First-principles data

Na<sub>3</sub>AgGeTe<sub>4</sub> (P-43n), (210) slab / r2SCAN+rVV10 / surface energy per unit area 0.28 J m-2
In<sub>3</sub>AsP<sub>2</sub> (Imm2) / r2SCANh / V/N 26.4 Å3/atom
PtBe<sub>4</sub>Al (R-3m) / r²SCAN / magnetization M 0.00 μB per atom
chalcopyrite LiInTe2 (I-42d) / HSE / calculated band gap 2.26 eV [experiment: band gap 1.5 eV (tetragonal, direct)]
ZrSnO4 (Cmmm) / GGA-PBEsol / density ρ 6.07 g/cm3 / formation energy ΔE<sub>cp</sub> relative to the most competing phases 46 meV per atom
AgCd2AsI2 (I-4m2) / r²SCAN / E<sub>f</sub> -0.36 eV per atom
trigonal YOF / r2SCAN+rVV10 / density ρ 5.28 g/cm3 / formation energy ΔE<sub>cp</sub> relative to the most competing phases -31 meV per atom / cohesive energy per atom 6.96 eV per atom [experiment: density 5.23 g/cm³ (rhombohedral, powder, X-ray density, X-ray diffraction)]
(OF<sub>2</sub>)(PF<sub>5</sub>) (P1) / r2SCAN+rVV10 / density ρ 2.47 g/cm3 / formation energy ΔE<sub>cp</sub> relative to the most competing phases 43 meV per atom / cohesive energy per atom 3.28 eV per atom
BaWO<sub>3</sub>F<sub>2</sub> (Pm) / r²SCAN / E<sub>f</sub> -3.10 eV per atom
Zr<sub>5</sub>Al<sub>2</sub>AsN (C2/c) / r²SCAN / bulk modulus B 134 GPa
LiMgSb (P4/nmm) / HSE / calculated band gap 1.23 eV
La<sub>2</sub>PbSe (I4<sub>1</sub>/amd) / r2SCAN+rVV10 / E<sub>f</sub> -1.55 eV per atom
Sr3Mg2CdZn3Sb6 (P3m1), (0001) surface / r²SCAN / surface energy per unit area 0.34 J m-2
Rb<sub>2</sub>Li<sub>2</sub>Mg<sub>3</sub>H<sub>5</sub>F<sub>5</sub> (Immm) / r2SCAN+rVV10 / E<sub>f</sub> -1.93 eV per atom
Ti<sub>2</sub>V<sub>5</sub>C<sub>4</sub>N<sub>3</sub> (R-3m), spin-orbit: if heavy / phonons alone in r2SCAN, at 300 K / phonon-limited electrical resistivity at 300 K 86.55 μΩ·cm / r2SCAN electron mean free path at 300 K, including any spin-orbit correction 4.4 nm
Rb<sub>4</sub>CuCdSnAs (Pmma) / HSE / calculated band gap 0.75 eV